DFT results

| Formula | Space group | System | Method | Remark | Result |
|---|---|---|---|---|---|
| inward diffusion of B at the Si-terminated (011) facet of MnP-type RhSi | - | b < a < c convention, B at 1.3 atoms/nm², from its ground-state adsorption site into its ground-state site within 2.15 Å | RPBE + harmonic transition-state theory on rescaled rev-vdW-DF2 geometries and vibrations | not checked against measurements | log10 of the rate constant in s⁻¹ (200 °C) 6.4; log10 of the rate constant in s⁻¹ (300 °C) 7.5; log10 of the rate constant in s⁻¹ (400 °C) 8.3 |
| pentatitanium trisilicide | P6_3/mcm, hexagonal | chromium interstitial migration | RPBE on r2SCAN geometries | - | magnetic moment of Cr (in the lowest state) 1.62 μB |
| α-SiO2 (quartz) (10-10) with 7.6 vicinal Si–OH per nm² | - | etch step (*O)3Si(OH) + HF(g) + NH3(g) → (*O)2SiF(OH) + *OH + NH3(g) (HF breaking the Si-O back bond, with NH3 as the proton's relay), A_cell = 1.31 nm² | HSE06-D3(BJ)//r2SCAN+rVV10 | r2SCAN+rVV10 missed its lab check on barriers; a better way to the gas may need less; a higher saddle may lie on the way; a proton is already shared or passed in the adsorbed state | overall barrier (largest rise from any state to a later one, desorption included) 2.21 eV |
| ordered Hf0.5Zr0.5O2 | Pc, monoclinic | v_O–v_O, on the O site with 2 Hf + 1 Zr neighbours at a mean 2.11 Å and the O site with 2 Hf + 2 Zr neighbours at a mean 2.19 Å, net spin 0 μB at charge +2 and 1 μB at charge +1 | HSE06 | - | transition level above valence band (+2/+1) 3.85 eV; transition level below conduction band (+2/+1) 1.77 eV |
| CdTe (F-43m) at a substitutional In doping level of 9.0×10²⁰ cm⁻³ (Cd-site dopant fraction x = 6.25%) | - | non-SOC calculation, ordered array of charge-neutral dopants, undoped r2SCAN+rVV10 cell parameters | r2SCAN | not checked against measurements; its carriers are neither clearly free nor bound | magnetic moment per dopant 0.81 μB; magnetic moment on In 0.21 μB; magnetic moment on In's neighbors 0.33 μB |
| amorphous In-Ga-O with In:Ga = 2:1 | - | In atom (neighbours O at 2.04, 2.13, 2.24, 2.27 and 2.30 Å; H at 1.84 Å; nearest metal In at 3.18 Å; 1.84 Å from the defect) at interstitial H (charge -1; as H on metal; nearest metals In at 1.8 Å, In at 2.0 Å, Ga at 2.7 Å, In at 3.5 Å and In at 3.6 Å) | HSE06 ΔSCF on r2SCAN geometries | not checked against measurements; a learned potential made the glass; usually not the lowest form at this charge; includes a lasting rearrangement of the glass; without the cell's charged background, about 0.2 eV higher per unit of positive charge | core-level In 3d binding-energy shift (relative to its element's mean in the defect-free film) -0.24 eV |
| fluorinated m-HfO2(001) with 7.6 bridging F/nm² | - | surface O atom (bonded to 2 Hf, and to Si of the adsorbate; level with the adsorbate-free surface's top heavy atom) beside reacted SiCl4 (split into Cl3Si (on Hf and O) and Cl (on Hf)), coverage = 0.95/nm2 | r2SCAN on r2SCAN+rVV10 geometries | one of several forms of this termination; the surface is metastable, as it has a lower form; other products may be lower | Bader charge of O (ground state) -1.49 e; Bader charge of O (with the core hole, counting its charge) -0.88 e |
| hafnon (hafnium orthosilicate) | - | hafnium-site vanadium, spin-1/2 center with net charge 0 and nearly D2d geometry | HSE06 | - | net spin on all the Hf atoms 0.00 electrons; net spin on all the O atoms -0.06 electrons; net spin on all the Si atoms 0.00 electrons; net spin on all the V atoms 1.05 electrons |